First-principles data

1. hydroxylated m-ZrO2(-111) at a bridging OH coverage of 4.5 nm⁻², O atom (bonded to H and O, and to Zr of the surface; donating an H bond to O) of intact adsorbed H2O2, 0.75 nm⁻² coverage: HSE06 ΔSCF on r²SCAN+rVV10 geometries (remark: its lab check passed, but had no case like this; at best metastable, as a reacted form is lower; a bond of the surface opens; less sure, as electrons probably drifted into a level that the hole pulls down) EB(O 1s) (adsorbate-free surface E_vac = 0, calibrated to one experimental line) 538.09 eV, O 1s core-level shift with respect to the substrate line 3.45 eV
2. hexagonal titanium [P63/mmc], Ti vacancy at the top of the slip by 1/3[-12-10] on (10-10): RPBE on r²SCAN geometries (remark: not checked against measurements; the defect leaves one of the sites that were tried; this method finds another magnetic state) E_seg at the site nearest the fault plane, negative for binding -0.555 eV
3. gallium zinc oxide (amorphous, 5 Ga per 1 Zn), O atom (neighbours Ga at 1.88 Å (which has 4 O), Ga at 1.90 Å (5 O), Ga at 1.91 Å (4 O); 2.16 Å from the defect) at an O vacancy (charge +2; the missing O was bonded to 2 Ga and 1 Zn; nearest metals Ga at 2.1 Å, Ga at 2.5 Å, Zn at 2.6 Å, Ga at 2.9 Å and Ga at 3.3 Å), smeared by 1 eV, energy axis anchored to the peak position measured for ZnO: r²SCAN with half a core hole (remark: such values missed their lab check; a learned potential made the glass; includes a lasting rearrangement of the glass) O K-edge XANES onset energy at σ = 0.25 Mb 533.25 eV, O K-edge XAS centroid (528–548 eV) 538.91 eV, energy of the 1st of 2 peaks in the oxygen K-edge X-ray absorption spectrum 535.3 eV, energy of the 2nd of 2 maxima in the oxygen K-edge X-ray absorption spectrum 538.1 eV
4. tetragonal rutile tin(IV) oxide, Fe replacing Sn (Fe(Sn)), lowest-energy configuration for each charge state: hybrid DFT (HSE06) (remark: the supercell may bias an open shell's anisotropy; not checked against measurements) rate of change of formation energy with (001) in-plane biaxial tensile strain at charge 0 4 meV/%, strain coefficient of the formation energy for uniaxial stress along [100], tension positive, charge state q = 0 1 meV/%
5. step Rh(C8H12)* + O* → Rh(cyclo-CH2CH2CHCHCH2CHCHCH)* + OH* on Rh(100), cod: 1,5-cyclooctadiene: r²SCAN+rVV10//rev-vdW-DF2 (remark: this method puts whole depositions too far uphill) ΔrE for separately adsorbed species -0.12 eV
6. wurtzite AlN [P63mc], O on N's site next to Sc on Al's site, charge 0, spin 1/2, about C1 symmetry, nucleus: Al with 4 N at 1.87 to 1.90 Å, 5.28 Å from the atom with the most spin: DD-PBE0 on HSE06 geometries (remark: the isotropic part lacks core polarization) isotropic hyperfine parameter a for ²⁷Al 29.8 MHz, ²⁷Al dipolar hyperfine coupling b (A∥ = a_iso + 2b) 1.48 MHz
7. amorphous GeS2, reaction Ge-S + HBr → Ge-Br + H-S of one molecule with one Ge-S bond, at one 2.21 Å bond picked as typical, with the attacked Ge bonded to 4 S, and the leaving S to 2 Ge at an angle of 98° to the bond, at the transition state: r²SCAN+rVV10 (remark: a learned potential made the glass; leaves out any barrier to the bond's final parting) net Bader charge of the germanium atom under attack 1.33 e, Bader charge q(S) of the leaving atom -0.48 e, QTAIM charge of the molecule's Br atom -0.54 e, net atomic charge of the transferred H from Bader analysis 0.22 e
8. Si(111) covered by 1 ML Cl (one per top Si atom), etch step (*Si)3SiCl + H2O(g) + H2O(g) → (*Si)3Si(OH) + HCl(g) + H2O(g) (H2O replacing Cl, with a second H2O as the proton's relay), simulation cell with a 1.15 nm² cross-section parallel to the surface: HSE06-D3(BJ)//r²SCAN+rVV10 (remark: r2SCAN+rVV10 missed its lab check on barriers) ΔETS (relative to the separated reactants) 0.57 eV